Crystal & Space group & Functional & Result \\
\hline
Ca1 Pt2 Ti1 Zn1 & I-4m2, #119 & r2SCAN & plasma frequency ωp 3.15 eV; root mean square (RMS) electron velocity on the Fermi surface 2.98 ×10⁵ m/s; interconnect figure of merit ρλ 16.5 ×10⁻¹⁶ Ω m²; lowest free-carrier plasma energy 2.89 eV; maximum plasma frequency 3.27 eV; ρ0λ along the best axis 15.7 ×10⁻¹⁶ Ω m² \\
Al4 Ba2 Ga1 Ge3 & P-4m2, #115 & r2SCAN & Re(ε) at 633 nm 6.3; imaginary part of the dielectric function at 633 nm 22 \\